LuSb2O4Cl in P4/mmm by HSE06 → lattice constant a 3.740 Å, lattice constant c 8.746 Å, density 7.030 g/cm³, mean distance to the nearest neighbour 2.309 Å
Al3W3Nb2TaTi3 in No. 44 by PET-OMat-S+D3(BJ) (machine-learned potential) → lowest optical phonon at the zone centre (negative if imaginary) 74.15 cm⁻¹